DFT results

Crystal	Symmetry	System	Functional	Remark	Defect formation enthalpy ΔHf [eV]
Na2AgSbCl6	R3	neutral oxygen interstitial (O_i), 40-atom host supercell, chemical potentials taken from the elemental phases	mBEEF	doubtful: it includes the strain energy of another functional's geometry	0.67
Sc6WSb2	P31m	neutral Sb vacancy, 27-atom cell, from the pure elements	AM05	doubtful: it includes the strain energy of another functional's geometry	3.87
SnSi7Ge8	Pmm2	neutral silicon-on-germanium antisite defect (SiGe) (site 3 of 6), 32-atom host supercell, chemical potentials taken from the elemental phases	r²SCAN	-	0.02
AcScO3 (actinium scandium oxide)	R-3c	neutral actinium vacancy (VAc), 40-atom host supercell, chemical potentials taken from the elemental phases	HSE06	doubtful: it includes the strain energy of another functional's geometry	14.31
Ta5GaSi2 (tantalum gallium silicide)	I4/mcm	neutral tantalum vacancy (VTa) (4-fold site), 32-atom host supercell, chemical potentials taken from the elemental phases	PBEsol	-	3.61
Fr2LiInCl6 (francium lithium indium chloride)	Fm-3m	neutral chlorine vacancy (VCl), 30-atom host supercell, chemical potentials taken from the elemental phases	r²SCAN	-	2.99
RaThN2 (radium thorium nitride)	P63/mmc	neutral thorium vacancy (VTh), 32-atom host supercell, chemical potentials taken from the elemental phases	r²SCAN+D3(BJ)-ATM	doubtful: it includes the strain energy of another functional's geometry	10.36
intermetallic NiCuIn3	P3m1	neutral indium vacancy (VIn) (next to 3 Cu, 6 In and 2 Ni), 30-atom host supercell, chemical potentials taken from the elemental phases	optPBE-vdW	doubtful: it includes the strain energy of another functional's geometry	0.21